Calculated properties

ordered Hf0.5Zr0.5O2 in Pc, carbon substituting for oxygen adjacent to a hydrogen interstitial defect (C_{O}–H_{i}), polar orthorhombic phase, Hf and Zr in alternate (001) planes, charge 0, spin 1/2, on the O site with 2 Hf and 1 Zr at a mean 2.11 Å, about C1 symmetry, nucleus: Hf with 6 O at 2.07 to 2.23 Å, 1 C at 2.15 Å and 1 H at 2.54 Å, 2.15 Å from the atom with the most spin | DD-PBE0 on HSE06 geometries (remark: this charge is never the stable one; the isotropic part lacks core polarization) | isotropic ¹⁷⁷Hf hyperfine coupling a -23.9 MHz | axial ¹⁷⁷Hf hyperfine coupling b (A∥ = a + 2b) 1.37 MHz
HfO2 in Pca21, interstitial H next to interstitial H, charge +1, spin 1/2, about C1 symmetry, nucleus: Hf with 7 O at 2.03 to 2.27 Å, 4.65 Å from the atom with the most spin | r2SCAN on HSE06 geometries (remark: hardly checked against measurements for such a metal; this charge is never the stable one; the electron may be partly the host's own; the orbital term is left out, and may be large; the isotropic part lacks core polarization) | isotropic ¹⁷⁷Hf hyperfine coupling a 21.9 MHz | axial ¹⁷⁷Hf hyperfine coupling b (A∥ = a + 2b) 0.67 MHz
zircon-type hafnium(IV) silicate, silicon-on-hafnium antisite defect (Si_{Hf}), charge -1, spin 1/2, about C1 symmetry, nucleus: Hf with 8 O at 2.07 to 2.27 Å, 6.85 Å from the atom with the most spin | DFT-HSE06 (remark: the isotropic part lacks core polarization) | isotropic ¹⁷⁷Hf hyperfine coupling a 2.26 MHz | axial ¹⁷⁷Hf hyperfine coupling b (A∥ = a + 2b) 0.13 MHz